Se–Rh pair (neutral atoms, isolated), spin-polarized (unrestricted), lowest state found; scalar-relativistic ωB97M-V (remark: unlike r2SCAN's); N↑ − N↓ at 1 Å separation 1; N↑ − N↓ at 1.6 Å separation 3
4-layer stack of GaSe in AbbA BccB CaaC AbbA stacking, sites labeled bottom to top, uppercase for anions and lowercase for cations; rev-vdW-DF2 (remark: not checked against measurements); vertical distance between the adjacent surface atomic planes of layers 1 and 2, counted from the bottom 3.212 Å; vertical distance between the adjacent surface atomic planes of layers 2 and 3, counted from the bottom 3.209 Å; vertical distance between the adjacent surface atomic planes of layers 3 and 4, counted from the bottom 3.212 Å
Au vacancy on Au-terminated fluorite AuAl2(100), unreconstructed surface, lowest-energy termination; r²SCAN (remark: not checked against measurements; its lowest form is 2 × Au vacancy plus Au on Al's site plus Al adatom; a lower path may exist; this ideal face wouldn't be stable in equilibrium); HTST prefactor 2.1 THz; absolute value of the imaginary phonon frequency of the saddle-point configuration 3.1 THz
WSe2/Ga2Se3 heterobilayer with polar α-In2Se3-type Ga2Se3, (2×2)/(√3×√3)R30° supercell, polar layer strained to match, polarization pointing away from WSe2 on its octahedral side; HSE06 on r2SCAN+rVV10 geometries (remark: not checked against measurements); valence band maximum relative to the vacuum above (at K in the supercell's folded zone) -5.491 eV; fraction of the VBM state localized on layer 1 from the bottom 0.00 %; fraction of the VBM state localized on layer 2 from the bottom 100 %; CBM at Γ of the folded supercell Brillouin zone, referenced to the top vacuum level -4.789 eV; CBM weight on layer 1 from the bottom 96 %; CBM weight on layer 2 from the bottom 4 %
Cl-adsorbed NiAl(110) (θ = 4.3 Cl/nm², initially adsorbate-free surface), removal of one surface atom as NiCl2(g), 0.92 nm² surface cell; r2SCAN+rVV10 (remark: not checked against measurements; an upper bound); lowest removal energy found among the sites, with any ligands supplied by the surface 4.13 eV
monoclinic P21/c phase of ZrO2 with 12.5% of its cations replaced by cerium atoms grouped on neighbouring sites, unstrained Zr28Ce4O64 supercell; LDA; tr(ε^S)/3 (static, relative) 21.2; lowest principal low-frequency permittivity at constant strain, electronic plus ionic 17.8; middle principal static relative permittivity at fixed strain 21.8; greatest principal value of the static relative permittivity tensor at zero strain change 24.0
the gas-phase dissociative electron attachment e⁻ + BOF → BF + O⁻; ωB97M-V//ωB97X-D3(BJ) (remark: not checked against measurements); minimum energy thermochemically required for the reaction at 0 K 5.89 eV
BO on Al/Rh-terminated RhAl(110); rev-vdW-DF2; net Bader charge of the adsorbate -0.33 e; ΔWF on adsorption, 1.01 nm² per adsorbate 0.68 eV; top harmonic vibrational frequency of the adsorbed species 1712 cm⁻¹
α-PbO2-type TiO2 with 1 Si for Ti in 16 formula units, stress-free; LDA (remark: the same calculation in r2SCAN+rVV10 missed its lab check; these methods wrongly put other TiO2 phases below rutile; the α-PbO2-type cell's phonons weren't tested); ΔE vs. rutile -23.3 meV per formula unit
gas-phase dissociative electron attachment e⁻ + TiCl2(NMe2) → TiCl(NMe2)⁻ + Cl; B2GP-PLYP-D3(BJ)//ωB97X-D3(BJ) (remark: not checked against measurements; a ground state's spin is unsure; spin-contaminated); minimum energy thermochemically required for the reaction at 0 K 4.42 eV
gaseous La(SH)2⁺, singlet, cation of: bis(sulfanyl)lanthanum; ωB97X-D3(BJ); zero-point energy EZP 0.469 eV; lowest harmonic vibrational wavenumber 82 cm⁻¹; harmonic wavenumber of the highest-frequency mode 2732 cm⁻¹
amorphous mixed oxide of indium, gallium and zinc in the atomic proportions 2:1:1, O atom (bonded to 3 In and 1 Ga; 3.07 Å from the defect) at an O vacancy (charge 0; the missing O was bonded to 2 Ga and 1 Zn; nearest metals Zn at 1.5 Å, Ga at 1.6 Å, Ga at 2.3 Å, Ga at 2.5 Å and Ga at 3.4 Å); HSE06 on r2SCAN geometries (remark: such values missed their lab check; a learned potential made the glass); ¹⁷O quadrupole coupling constant (C_Q) 2.07 MHz
interstitial H near the interface of Al2O3 on GaN(0001), 0.8 Å into the GaN from interface 2, the N face, (000-1), of GaN against Al2O3, bonded to 1 N at charge +1, bonded to 3 Al at charge -1; TASK (remark: one site in one model; shallow levels aren't counted; its depth differs with its charge); charge state with minimum formation energy at the GaN VBM 1 e; stable charge state for the Fermi level at the GaN conduction band minimum -1 e
peroxide center from intrinsic hole trapping (q = +2) in amorphous indium-gallium-zinc oxide with a metal atom ratio of 3:1:1, in a few-Å radius around an O site at the VB edge, original nearest neighbors Zn 1.88 Å, Zn 1.97 Å, In 2.09 Å; DD-PBE0 (remark: a learned potential made the glass; not checked against measurements, and a related check on crystals missed; one site in one model); (+2/0) level's depth below the conduction band minimum 1.95 eV; (+2/0) level relative to the valence band maximum 1.13 eV
F on O's site in amorphous In-Ga-Zn oxide (In:Ga:Zn = 2:3:1), at an O site originally bonded to Ga at 1.86 Å, Zn at 2.05 Å, In at 2.10 Å, In at 2.30 Å; HISS (remark: a learned potential made the glass; not checked against measurements; one site in one model); (+1/−1) level's depth below the conduction band minimum -0.96 eV
the third transition state in the aqueous cleavage of the Zr-O bond of Zr(OH)3-OSi(OH)3 (a cluster model of a silicate of Zr) by HF2⁻, 3 further explicit waters, etchant at 1 mol/L, a path on which the metal first binds the new group; at this point: 2 H transfers; ωB97M-V/SMD//B3LYP-D4; Wiberg index of the scissile Zr–O bond to the leaving group 0.36; IAO partial charge of the central Zr 1.77 e; IAO-derived partial atomic charge on the O being displaced -0.95 e